Computed values

When AuCu2PSe4 (space group I-42m) is calculated with DFT-r2SCAN, the energy of formation is -0.12 eV/atom.
When Ba2N2H (space group C2/c) is calculated with AM05, the energy of formation is -0.76 eV/atom.
When La2NiCuGe2 (space group P-6m2) is calculated with LAK, the energy of formation is -0.70 eV/atom.
When ZrRhAl2 (space group Cmcm) is calculated with DFT-PBEsol, the energy of formation is -0.78 eV/atom.
When LaCuSn3 (space group I4mm) is calculated with DFT-PBEsol, the energy of formation is -0.40 eV/atom.
We ran DFT-HSE06 on PdAu2Ga (space group Fmmm) and found that its energy of formation is -0.36 eV/atom.
We ran r²SCAN+SOC on TiTaNb2W4 (space group C2/m) and found that its energy of formation is -0.02 eV/atom.
When Ge3As4 (space group Fd-3m) is calculated with DFT-r2SCAN, the energy of formation is 0.26 eV/atom.